First-principles data

We ran transition-state theory on HSE06-D3(BJ)//r²SCAN+rVV10 on the reaction Ru(chd)(CO)3 → Ru(chd)(CO)2* + CO (Ru(chd)(CO)3 = tricarbonyl(1,3-cyclohexadiene)ruthenium) at a full inhibitor layer of (dimethylamino)trimethylsilane (bound by SiMe3(NMe2) + H* → SiC3H9* + C2H7N; 0.7 per nm²) on methylated amorphous SiO2 (a model of SiOCH), with 2.8 Si-CH3 and 1.4 OH per nm² (1.45 nm² cell, gas at 10 Pa) (remark: not checked against measurements; a product has no bond to the surface, and might desorb; one patch of a glass that a learned potential made; the slab may have a lower form; with estimated vibrations) and found that its log10 of net reaction events per site per second at 150 °C, disregarding competing reactions is -14.7, its log10 of net reaction events per site per second at 250 °C, disregarding competing reactions is -12.1 and its log10 of net reaction events per site per second at 350 °C, disregarding competing reactions is -10.4.